DFT results

crystal  space group  functional  formation energy from the elements [eV per atom]  lab value
Fe2Si  P-3m1  r2SCAN meta-GGA  -0.21  Fe2Si (phase not stated): formation enthalpy -77.9 kJ/mol
dipotassium monoxide (K2O)  I4/m  HSE06 hybrid DFT  -0.91  K2O (Fm-3m): formation enthalpy -361.5 kJ/mol (298 K)
F6HgPdRb2  I4/m  r2SCAN meta-GGA  -2.13  -
orthorhombic cadmium diphosphide  -  DFT (PBE)  -0.16  -
AlB2Co2  Cmmm  r2SCAN meta-GGA  -0.26  -
cubic rubidium calcium trifluoride  -  r2SCAN0  -3.78  -
Fe3V  Fm-3m  DFT (PBE)  -0.13  -
AsCaCs  P4/nmm  r2SCAN meta-GGA  -1.06  -
Cl6Eu2Sr  P-3m1  r2SCAN meta-GGA  -2.78  -
AsLaPd  P6_3/mmc  r2SCAN meta-GGA  -1.40  -
Mn2P3Sc3  P4/nmm  DFT (PBEsol)  -1.17  -
Li4ZrS4  C2/m  r2SCAN meta-GGA  -1.62  -
AuF7Tc  P-1  r2SCAN+rVV10  -1.85  -
H6MnY2  Fm-3m  r2SCAN meta-GGA  -0.56  -
CuIrS3  Pmma  r2SCAN meta-GGA  -0.38  -
Hg3Na2S4  Ibam  r2SCAN+rVV10  -0.56  -